Simulation summary

Q: What does MACE-MPA-0 (machine-learned potential) give for the (11-20) surface plane of sodium peroxide (space group #194) (3.7 Å film) (remark: doubtful)?
A: The surface formation energy is 0.44 J/m2.

Task: estimate the r2SCAN result for Ge_Cu (site 2 of 2) in BaCu3O4 (space group #65) (1 in 12) (remark: doubtful: the moment doesn't fit the electron count, so bands are partly filled on this k-mesh).
Answer: total magnetic moment per cell 4.08 Bohr magnetons and max. atomic spin moment m_s 0.580 Bohr magnetons